DFT results

monoclinic NiPS3 (C2/m) by r2SCAN+rVV10 => bulk modulus 40 GPa
tetragonal RbBaZrNbO6 (P42/mmc) by DFT-r2SCAN => bulk modulus 174 GPa
Cs2HfO3 (Cmcm) by r2SCAN+rVV10 => bulk modulus 52 GPa
CoMn2AuO6 (C2/m) by r2SCAN+U => bulk modulus 104 GPa
tetragonal K8Tl3Ta2O6F9 (I4mm) by DFT-r2SCAN => bulk modulus 50 GPa
orthorhombic Cs2WO4 (cesium tungsten oxide) (Pnma) by DFT-r2SCAN => bulk modulus 21 GPa
RbAgTe (Pmma) by DFT-r2SCAN => bulk modulus 15 GPa
monoclinic Ni3IrGe4 (nickel iridium germanide) (P21/m) by DFT-r2SCAN => bulk modulus 160 GPa
B2AsP (P3m1) by r2SCAN+rVV10 => bulk modulus 157 GPa
monoclinic Cs2Zn2HfSeS4 (C2/c) by DFT-r2SCAN => bulk modulus 31 GPa
monoclinic Ag2Hg2InV3O12 (Cc) by DFT-r2SCAN => bulk modulus 87 GPa
Pd3AsS5 (P212121) by DFT-r2SCAN => bulk modulus 64 GPa
rhombohedral CdSnTe2 (cadmium tin telluride) (R-3m) by DFT-r2SCAN => bulk modulus 48 GPa
monoclinic Ba2NdBiO6 (barium neodymium bismuth oxide) (P21/c) by DFT-r2SCAN => bulk modulus 120 GPa
tetragonal Hg2SnSiAs4 (I-4) by r2SCAN+rVV10 => bulk modulus 64 GPa
monoclinic MnMoO4 (manganese molybdenum oxide) (C2/m) by r2SCAN+U => bulk modulus 114 GPa
trigonal Ni6Cu3GaSi2 (nickel copper gallium silicide) (P-3m1) by DFT-r2SCAN => bulk modulus 203 GPa
tetragonal CsBaCaH3S (P4/nmm) by DFT-r2SCAN => bulk modulus 16 GPa
orthorhombic AcWO4 (actinium tungsten oxide) (Cmcm) by DFT-r2SCAN => bulk modulus 131 GPa
CoRhAl2 (Fm-3m) by r2SCAN+rVV10 => bulk modulus 191 GPa
PrC12Br2 (Cmme) by r2SCAN+rVV10 => bulk modulus 94 GPa
NaRhBi (I4/mmm) by r2SCAN+rVV10 => bulk modulus 46 GPa
Ta3Sb (Pm-3n) by DFT-r2SCAN => bulk modulus 199 GPa
tetragonal HgZnTe2 (mercury zinc telluride) (P-4m2) by r2SCAN+rVV10 => bulk modulus 48 GPa
Cd7I12 (P2/m) by r2SCAN+rVV10 => bulk modulus 16 GPa
Sr4Sb2Te (I-42d) by r2SCAN+rVV10 => bulk modulus 36 GPa
triclinic Ba4Ti11O26 (barium titanium oxide) (P1) by DFT-r2SCAN => bulk modulus 128 GPa
orthorhombic RhPdBi6 intermetallic (Pmmn) by DFT-r2SCAN => bulk modulus 71 GPa
orthorhombic KBa2AlO4 (potassium barium aluminum oxide) (Pnma) by DFT-r2SCAN => bulk modulus 67 GPa
monoclinic K4Ba10CuNb15O50 (P2/m) by DFT-r2SCAN => bulk modulus 86 GPa
hexagonal Hf2Zr6B5AsN4 (P63/mmc) by DFT-r2SCAN => bulk modulus 224 GPa
MgGeS2 (R-3m) by r2SCAN+rVV10 => bulk modulus 76 GPa